Computed values

Cs4AuHCl2 [#10], Te_Cl center (site 1 of 2), 1 in 8 by HSE06 → computed widest gap near the Fermi level 2.192 eV, computed gap between filled and empty levels 0.953 eV, net spin moment of the cell 1 μB, largest spin moment on one atom 0.805 μB
ordered In0.2Al0.8P0.8Sb0.2 [#44] by PBEsol → volume 22.9 Å³/atom
BaAg2GaSn [#129], Mg_Sn center, 25% Mg by mBEEF (remark: doubtful) → density of states within about 0.4 eV of the Fermi level 0.458 states/eV per atom
FrCrN2 [#227], Ta_Cr center, 1 in 8 by optB88-vdW → density of states within about 0.4 eV of the Fermi level 0.429 states/eV per atom